[HSE06 ΔSCF on r²SCAN geometries] monoclinic ZrO2 (space group P21/c), Sc on Zr's site next to interstitial H, charge 0, atom: Sc with 7 O at 2.10 to 2.21 Å and 1 H at 2.24 Å, part of the defect (remark: such values missed their lab check, which had only other elements): Sc 2p core-level shift with respect to Sc_Zr in the -1 charge state = 0.29 eV
[HSE06 ΔSCF on r²SCAN geometries] AlN, Zr_Al–Sc_Al pair, charge +1, atom: Sc with 5 N at 2.02 to 2.80 Å, part of the defect (remark: such values missed their lab check, which had only other elements): Sc 2p core-level shift with respect to Sc_Al in the 0 charge state = 0.51 eV
[PBEsol ΔSCF on r²SCAN geometries] ordered Hf0.5Zr0.5O2 (space group Pc, monoclinic), Si_Hf–Sc_Hf pair, polar orthorhombic phase, Hf and Zr in alternate (001) planes, charge -1, atom: Sc with 6 O at 2.06 to 2.23 Å, part of the defect (remark: such values missed their lab check, which had only other elements): Sc 2p core-level shift with respect to Sc_Hf in the -1 charge state = -0.11 eV
[r²SCAN ΔSCF] MgO, Sc_Mg–Ga_Mg pair, charge 0, atom: Sc with 6 O at 2.11 to 2.27 Å, part of the defect (remark: such values missed their lab check, which had only other elements; less sure, as charge may have moved towards the hole): Sc 2p core-level shift with respect to Sc_Mg in the +1 charge state = -1.90 eV, final-state contribution to the Sc 2p core-level shift relative to Sc on the Mg site in charge state +1 = -1.21 eV